Compound, Space group, Case, Functional, Remark, Result
BaMoO4, "C2/c, no. 15", "Ca(Mo) center, 1 in 4", DFT-PBEsol, -, net magnetic moment of the simulation cell (spin only) 3.999 Bohr magnetons; maximum local spin moment 0.731 Bohr magnetons
InAl3Te4, P63mc, "Bi substituting for Te (site 1 of 4), 1 in 24", r2SCAN+D3(BJ), "doubtful: the moment doesn't fit the electron count, so bands are partly filled on this k-mesh", net magnetic moment of the simulation cell (spin only) 0.556 Bohr magnetons; maximum local spin moment 0.085 Bohr magnetons
Ga2Te5, "C2/m, no. 12", "free-standing 2D crystal, 1 layer", rVV10, -, cleavage energy Ecl 0.4 J/m²
CuBO2, I-42d, "Pb substituting for B, 1 in 10", DD-RSH-CAM, -, theoretical widest band gap in the vicinity of the Fermi level 2.511 eV; net magnetic moment of the simulation cell (spin only) 1 Bohr magnetons; maximum local spin moment 0.148 Bohr magnetons
Ag3AsS4, I-42m, "(100) surface, 14.1 Å film", optPBE-vdW, -, ionization potential (IP) 6.1 eV
MgCd2O3, "Cmc21, no. 36", "(100) slab, 10.5 Å film", DFT-PBEsol, -, "theoretical direct gap Eg,dir 1.123 eV"
Sc4InAlN6, "P2/m, no. 10", -, DFT-HSE06, -, theoretical widest band gap in the vicinity of the Fermi level 1.923 eV; theoretical HOMO-LUMO energy gap ΔEHL 1.923 eV
RhPd4Ni4, "I4/mmm, no. 139", -, DFT-PBEsol, -, electronic density of states near the Fermi level (within about 0.2 eV) 1.413 states/eV per atom; spin polarization near the Fermi level -65.37 %; maximum local spin moment 0.934 Bohr magnetons
Ta3Mo, "P21/m, no. 11", -, DFT-PBEsol, -, electronic density of states near the Fermi level (within about 0.2 eV) 0.886 states/eV per atom
RhPt3, "R-3m, no. 166", "(11-20) slab, 8.2 Å film", r2SCAN+SOC, -, vacuum work function 5.2 eV
Y2PtSi, "Amm2, no. 38", -, DFT-HSE06, -, electronic density of states near the Fermi level (within about 0.4 eV) 0.480 states/eV per atom
CsLa2CuSe4, Cmcm, "Sb substituting for Se (next to 1 Cu), 1 in 16", r2SCAN+D3(BJ)-ATM, -, net magnetic moment of the simulation cell (spin only) 1 Bohr magnetons; maximum local spin moment 0.227 Bohr magnetons